First-principles data

compound  space group  system  expt.  method  incompressibility [GPa]
lanthanum zinc silicide (LaZnSi)  I4_1md  -  -  PET-MAD-S 1.6 (machine-learned potential)  60
Ca2PtRhSi2  P-4m2  1 + 1 superlattice  -  PET-OMat-S (machine-learned potential)  63
intermetallic CoNiCu2  Imm2  -  -  EAM (force field)  133
intermetallic MoWNi6  P4/mmm  1:1 superlattice  -  MACE-MPA-0 (machine-learned potential)  214
wurtzite CdS  P63mc  -  bulk modulus 59 GPa  DFT (r2SCAN)  61
MgYAu2Zn2  P-3m1  -  -  SevenNet-l3i5 (machine-learned potential)  82
intermetallic WPt2Co  Ama2  -  -  SevenNet-0 (machine-learned potential)  253
SnGaCuAuLa  P4/nmm  1:1 superlattice  -  PET-OMat-S (machine-learned potential)  78